Calculated properties

Calculations on triclinic Re2O4Cl5 (P1, #1) (-0.75% biaxial strain in the (001) plane) with r2SCAN+rVV10 (remark: doubtful) yield an electron effective mass m* of 4.42 m₀.
With DFT (PBE), we obtain for monoclinic NbVO5 (Cm, #8) (-1.5% biaxial strain in the (001) plane) an electron effective mass m* of 1.61 m₀.
With DFT (PBEsol), we obtain for rhombohedral Sn4S5Se3 (R3m, #160) (-2.25% uniaxial strain along [1-100], other dimensions held) an electron effective mass m* of 0.31 m₀.
With DFT-LDA, we obtain for tetragonal Cs2Ag2TiSe4 (P4_2/mcm, #132) (on the lattice of Cs2Ag2TiS4) an electron effective mass m* of 0.81 m₀.